First-principles data

When FeB-type TiSi [Pnma] (+0.5% biaxial strain in the (001) plane) is calculated with DFT-r2SCAN, the DOS near EF (about ±0.2 eV) is 0.276 states/eV per atom, the strain energy per atom is 0.745 meV per atom and the half-trace of the in-plane stress tensor (compression negative) is 1.636 GPa.
When AlRh2Si [P4/mmm] is calculated with DFT-HSE06, the DOS near EF (about ±0.2 eV) is 0.234 states/eV per atom and the average Fermi velocity is 7.584 10⁵ m/s.
We ran DFT-HSE06 on Hf2S [P6_3/mmc] (uniaxially strained by -1.2% along [11-20]) (remark: doubtful) and found that its DOS near EF (about ±0.2 eV) is 0.350 states/eV per atom.
We ran optB88-vdW on In4NPAs2 [R3m] and found that its DOS near EF (about ±0.2 eV) is 0.098 states/eV per atom.